Simulation summary

## orthorhombic As1 In2 P1 (Pmn21, #31)
PET-OMAD-S (machine-learned potential) results
volume: 26.8 Å³/atom

## orthorhombic Nb1 Si8 Ta1 Ti2 (Amm2, #38)
DFT-PBEsol results
density of states within about 0.4 eV of the Fermi level: 0.407 states/eV per atom